Computed values

InGaWO6 in P-31c | hybrid DFT (HSE06) (remark: doubtful) | directionally averaged hole effective mass (harmonic mean): 1.825 m₀